DFT results

crystal, space group, system, method, remark, result
added Zn atom in a-Si:H (H content 10 at.%), -, "charge state +2, ground-state site in each structural model, averaged over models", r²SCAN, this method missed its lab check; a learned potential made the glass; charge or spin leaves the guest in some cells, shortest interatomic distance from Zn 2.22 Å
single interstitial Zn atom in a-Zr₂Al₂O₇, -, "charge state +1, ground-state site in each structural model, averaged over models", r²SCAN, this method missed its lab check; a learned potential made the glass; charge or spin leaves the guest in some cells, shortest interatomic distance from Zn 1.98 Å
GaSb (gallium antimonide), "F-43m, cubic", "interstitial zinc at the 90° Shockley partial with an antimony core, Burgers vector 1/6⟨112⟩, line along ⟨110⟩, glide plane (111), core structure: glide set, with the double-period reconstruction, one defect per 17.3 Å of line", r²SCAN, -, "Zn nearest-neighbour distance at the dislocation core (q = -2) 2.33 Å; Löwdin Q(Zn), core site, charge state -2 1.12 e; distance of the lowest-energy site from the dislocation core centre, charge state -2 1.6 Å; excess Voronoi cell volume in the defect-free core at its preferred segregation site (charge state -2) 4.3 %"